Calculated properties

According to r²SCAN, Al<sub>3</sub>CuY<sub>3</sub> (space group C2/m) has a states at the Fermi level per eV per atom of its element (Y 4d) of 0.90, a states at the Fermi level per eV per atom of its element (Cu 3d) of 0.12 and a states at the Fermi level per eV per atom of its element (Al 3p) of 0.42.

According to r2SCAN+U, K<sub>2</sub>MnO<sub>7</sub>P<sub>2</sub> (space group P2<sub>1</sub>/c) has a mean Bader basin volume (K) of 18.5 Å³, a mean Bader basin volume (Mn) of 10.2 Å³, a mean Bader basin volume (P) of 2.9 Å³ and a mean Bader basin volume (O) of 15.6 Å³.